Calculated properties

When GeSi2 (Cm) (+0.8% uniaxial strain along [010]) is calculated with GFN1-xTB (tight binding), the V/N is 25 Å^3/atom. When K₂Al₂SO₃ (R-3m) is calculated with PBE (remark: doubtful), the m_h* (harmonic average over directions) is 1.428 mₑ. We ran PET-OMat-S (machine-learned potential) on CrTi₂HfN₄ (P2/m) (+0.8% biaxial strain in the (001) plane) and found that its V/N is 10 Å^3/atom. When fcc Ag (at 2.5 GPa) is calculated with PBE, the DOS within ~0.2 eV of E_F is 0.269 states/eV per atom, the average v_F is 14.05 10⁵ m/s, the intraband plasma frequency ω_p (isotropic average) is 9.090 eV and the bulk resistivity × MFP, directional mean is 8.535 10⁻¹⁶ Ω m². In experiments on Ag (Fm-3m) at ambient pressure, the plasma energy is 9.1 eV (Drude model parameter). We ran PBE+D3(BJ) on Al₂SbBr (Cm) (remark: doubtful) and found that its m_h* (harmonic average over directions) is 0.827 mₑ. When KLaHf2O6 (P4/mmm) (at 3 GPa) is calculated with MACE-MPA-0+D3(BJ) (machine-learned potential), the V/N is 14 Å^3/atom. We ran PBE on Ga₃AsSb₂ (I-4m2) (+2.4% uniaxial strain along [001]) and found that its V/N is 28 Å^3/atom. When Ti3VC2N2 (Cm) (-3.6% biaxial strain in the (001) plane) is calculated with PBEsol, the calculated bandgap energy is 0.0 eV. When PtInAl (F-43m) (+1.2% biaxial strain in the (001) plane) is calculated with PBE, the calculated bandgap energy is 0.0 eV. We ran RPBE on ordered ZnS₀.₅Se₀.₅ (P-4m2) and found that its bulk modulus B is 59 GPa. When Al2AsBi (P3m1) is calculated with LDA, the bulk modulus B is 56 GPa. When CO2 (P6222) (at 12 GPa) is calculated with PBEsol, the calculated bandgap energy is 6.6 eV.